## stannite Cu2CdSnSe4 (I-42m)
r²SCAN results
B/G ratio: 2.75
longitudinal sound velocity: 3.96 km s⁻¹
sound velocity vT (shear mode): 1.96 km s⁻¹
average sound velocity: 2.20 km s⁻¹
Debye characteristic temperature: 226 K
minimal lattice thermal conductivity (k_min): 0.52 W m⁻¹ K⁻¹

## monoclinic LaPtAu (C2/m)
r²SCAN results
elastic constant C11: 129 GPa
elastic constant C12: 84.2 GPa
elastic constant C13: 89.3 GPa
elastic constant C22: 137 GPa
elastic constant C23: 102 GPa
elastic constant C33: 113 GPa

## rhombohedral Rb3Y3PuO8 (R-3m)
r²SCAN results
volume magnetization μ0M: 0.17 T

## Gd3NSe3 (Pnma)
r2SCAN shifted to the HSE06 gap results
refractive index n (λ → ∞): 2.67
ε_inf: 7.15
refractive index at 589 nm: 2.95
static electronic birefringence: 0.016
birefringence Δn at 589 nm: 0.022
photon energy at which the direct absorption coefficient reaches 1 μm⁻¹: 2.26 eV

## tetragonal Hf5FeZn4 (P4/mmm)
r²SCAN results
Fermi-level density of states: 0.37 per eV per atom

## CaYPd4Al2 (P-6m2)
r²SCAN results
ΔEf: -0.88 eV atom⁻¹

## monoclinic PbSe2O5 (P21/c)
r²SCAN results
E_hull: 0.0 meV per atom
cohesive energy Ec: 3.74 eV atom⁻¹
ρ: 5.74 g/cc
DFT+SOC formation energy: -0.936 eV atom⁻¹
lab value: PbSe2O5 (monoclinic): density = 5.93 g/cm³ (X-ray diffraction)

## monoclinic Ca3Ag4Al7 (C2/m)
r²SCAN results
cell volume per atom: 20.0 A^3/atom